Computed values

crystal & space group & theory & result \\
\hline
Mg$_{4}$CaSi$_{2}$ & P4$_{2}$/mnm & r2SCAN & 11 component of the elastic stiffness tensor in Voigt notation 98.4 GPa; 12 component of the elastic stiffness tensor in Voigt notation 24.8 GPa; 13 component of the elastic stiffness tensor in Voigt notation 28.4 GPa; 33 component of the elastic stiffness tensor in Voigt notation 116 GPa; 44 component of the elastic stiffness tensor in Voigt notation 37.0 GPa; 66 component of the elastic stiffness tensor in Voigt notation 27.7 GPa \\
Bi$_{3}$In$_{3}$Sr$_{2}$ & Pmmm & r2SCAN+rVV10 & 44 component of the elastic stiffness tensor in Voigt notation 18.6 GPa; 55 component of the elastic stiffness tensor in Voigt notation 21.3 GPa; 66 component of the elastic stiffness tensor in Voigt notation 26.6 GPa \\
ordered LaAs$_{0.75}$P$_{0.25}$ & Cmmm & r2SCAN+rVV10 & 44 component of the elastic stiffness tensor in Voigt notation 33.6 GPa; 55 component of the elastic stiffness tensor in Voigt notation 71.7 GPa; 66 component of the elastic stiffness tensor in Voigt notation 33.6 GPa \\
SnIn$_{2}$MgO$_{6}$ & R3 & r2SCAN & 11 component of the elastic stiffness tensor in Voigt notation 296 GPa; 12 component of the elastic stiffness tensor in Voigt notation 138 GPa; 13 component of the elastic stiffness tensor in Voigt notation 98.4 GPa; 33 component of the elastic stiffness tensor in Voigt notation 232 GPa; 44 component of the elastic stiffness tensor in Voigt notation 73.3 GPa; 14 component of the elastic stiffness tensor in Voigt notation 10.5 GPa \\